Calculated properties

* reaction TiCpCl* → TiCl* + (Cp)* on Si-terminated C54-TiSi2(111) precovered with 8.8 Si per nm², A = 1.36 nm²: harmonic transition-state theory on r²SCAN+rVV10//rev-vdW-DF2 (remark: the same calculation in rev-vdW-DF2 missed its lab check on clean surfaces' barriers; the saddle is mainly another motion than the bond's breaking) log10 k_fwd (s⁻¹) at 200 °C -0.4, log10 k_fwd (s⁻¹) at 300 °C 2.0, log10 k_fwd (s⁻¹) at 400 °C 3.7, log₁₀(k_−1/s⁻¹), reverse step, per site with θ = 1 for each reacting adsorbate, T = 300 °C 8.9
* bond scission in CCCC* to give CCC* and a carbon adatom on the Si-terminated IrSi(011) facet (axes ordered b < a < c): harmonic transition-state theory on optB88-vdW//rev-vdW-DF2 (remark: the same calculation in rev-vdW-DF2 missed its lab check on barriers; the barrier may be too low, as DFT didn't follow the whole path) log10 k_fwd (s⁻¹) at 200 °C -6.4, log10 k_fwd (s⁻¹) at 300 °C -3.1, log10 k_fwd (s⁻¹) at 400 °C -0.8, log₁₀(k_−1/s⁻¹), reverse step, per site with θ = 1 for each reacting adsorbate, T = 300 °C 8.1
* reaction Ta((CH3)3CN)(NH3)* → Ta((CH3)3CN)(NH2)* + H* on N-terminated ε-TaN(10-11): harmonic transition-state theory on RPBE//rev-vdW-DF2 log10 k_fwd (s⁻¹) at 200 °C 8.1, log10 k_fwd (s⁻¹) at 300 °C 8.9, log10 k_fwd (s⁻¹) at 400 °C 9.5, log₁₀(k_−1/s⁻¹), reverse step, per site with θ = 1 for each reacting adsorbate, T = 300 °C -6.0
* AlI2(ads) → AlI(ads) + I(ads) on Al3Sc(111) with mixed Al/Sc termination: harmonic transition-state theory on optB88-vdW//rev-vdW-DF2 (remark: the same calculation in rev-vdW-DF2 missed its lab check on barriers) log10 k_fwd (s⁻¹) at 200 °C 11.5, log10 k_fwd (s⁻¹) at 300 °C 11.7, log10 k_fwd (s⁻¹) at 400 °C 11.8, log₁₀(k_−1/s⁻¹), reverse step, per site with θ = 1 for each reacting adsorbate, T = 300 °C 10.4
* SiIN(CH3)2* → SiN(CH3)2* + I* on the Si-terminated tetragonal WSi2(112) surface: harmonic transition-state theory on rev-vdW-DF2 (remark: this method missed its lab check on barriers) log10 k_fwd (s⁻¹) at 200 °C 11.4, log10 k_fwd (s⁻¹) at 300 °C 11.6, log10 k_fwd (s⁻¹) at 400 °C 11.7, log₁₀(k_−1/s⁻¹), reverse step, per site with θ = 1 for each reacting adsorbate, T = 300 °C 9.5
* elementary step HF* → F* + H* on C/Mo(110) (C precoverage 11.6 nm⁻²), A = 1.12 nm²: harmonic transition-state theory on optB88-vdW//rev-vdW-DF2 (remark: the same calculation in rev-vdW-DF2 missed its lab check on clean surfaces' barriers; the surface itself rearranges; the layer rearranges into a lower form than its reference; an adsorbed state may be short-lived; the layer has a lower arrangement that the search missed; counts from the reactant's rearranged layer; the search may have missed a lower arrangement of the layer; may include a further rebuilding of the surface) log10 k_fwd (s⁻¹) at 200 °C 9.1, log10 k_fwd (s⁻¹) at 300 °C 9.7, log10 k_fwd (s⁻¹) at 400 °C 10.1
* reaction AlH2(acac)* → AlH2* + acac* on Al-terminated θ-CuAl2(001), acac: acetylacetonate: harmonic transition-state theory on r²SCAN+rVV10//rev-vdW-DF2 (remark: the same calculation in rev-vdW-DF2 missed its lab check on barriers; the surface itself rearranges; DFT didn't follow the whole path) log10 k_fwd (s⁻¹) at 200 °C 1.9, log10 k_fwd (s⁻¹) at 300 °C 3.9, log10 k_fwd (s⁻¹) at 400 °C 5.3, log₁₀(k_−1/s⁻¹), reverse step, per site with θ = 1 for each reacting adsorbate, T = 300 °C 6.1
* H-elimination step cyclo[C(CHCH2)CCHCHCH]* → cyclo[C(CHCH2)CCCHCH]* + H* on an Ru(10-15) slab: harmonic transition-state theory on optB88-vdW//rev-vdW-DF2 (remark: the same calculation in rev-vdW-DF2 missed its lab check on barriers) log10 k_fwd (s⁻¹) at 200 °C 6.7, log10 k_fwd (s⁻¹) at 300 °C 7.9, log10 k_fwd (s⁻¹) at 400 °C 8.7, log₁₀(k_−1/s⁻¹), reverse step, per site with θ = 1 for each reacting adsorbate, T = 300 °C 6.4